Calculated properties

a (11-20)-oriented CsMgTlCl<sub>6</sub> surface (P312, no. 149) (9.9 Å slab) was studied in HSE06 hybrid DFT, where its electron affinity equals 4.74 eV.

a (110)-oriented Pb<sub>4</sub>GeSe<sub>5</sub> surface (I4, no. 79) (13.4 Å slab) was studied in HSEsol, where its electron affinity equals 3.35 eV.

A two-dimensional (2D) nanosheet of HfPt<sub>4</sub>S<sub>4</sub>Se<sub>6</sub> (Cm, no. 8) (2L) was studied in r2SCAN+D3(BJ) (remark: doubtful), where its electron affinity equals 4.88 eV.

Within DFT (PBEsol), a (11-20)-oriented CaZnSi surface (P6<sub>3</sub>/mmc, no. 194) (8.4 Å slab) is found to have an electron affinity of 3.44 eV.

a (100)-oriented Cd<sub>3</sub>Se<sub>2</sub>Te surface (Imm2, no. 44) (13.2 Å slab) was studied in r2SCAN meta-GGA, where its electron affinity equals 4.23 eV.

a (001)-oriented Na<sub>2</sub>ThAg<sub>2</sub>Se<sub>4</sub> surface (C2/m, no. 12) (13.9 Å slab) was studied in HSE06 hybrid DFT, where its electron affinity equals 2.26 eV.

Within HSE06+D3, a sheet of WMoSe2Te2 (Cm) (1 layer) is found to have an electron affinity of 3.62 eV.

A two-dimensional (2D) nanosheet of In<sub>8</sub>TeS<sub>2</sub>Se<sub>5</sub> (Pm, no. 6) (1L) was studied in BEEF-vdW (remark: doubtful), where its electron affinity equals 4.53 eV.

Within r2SCAN meta-GGA, a two-dimensional (2D) nanosheet of vanadium oxydifluoride (Imm2, no. 44) (3L) is found to have an electron affinity of 5.89 eV.

Within MGGAC, a (010)-oriented Ga<sub>3</sub>NAsSb surface (Cm, no. 8) (3.8 Å slab) is found to have an electron affinity of 3.58 eV.

Within r2SCAN meta-GGA, a (001)-oriented silver selenate surface (Fddd, no. 70) (15.7 Å slab) is found to have an electron affinity of 5.38 eV.

a (110)-oriented BaSrTe<sub>2</sub> surface (P4/mmm, no. 123) (10.2 Å slab) was studied in rev-vdW-DF2, where its electron affinity equals 2.77 eV.

The (001) surface of K2MgGeSe4 (I-42m) (10.0 Å film) was studied in DFT (PBEsol), where its electron affinity equals 4.66 eV.

Within AM05, neutral antisite Pd on the Se sublattice in a sheet of palladium selenite (supercell size: 40 atoms) (remark: doubtful) is found to have an electron affinity of 4.54 eV.

The (100) surface of CdSbP (C2) (6.6 Å film) was studied in MS0, where its electron affinity equals 4.35 eV.

a (001)-oriented AuAlS<sub>2</sub> surface (C2/c, no. 15) (8.8 Å slab) was studied in HSE12s, where its electron affinity equals 3.47 eV.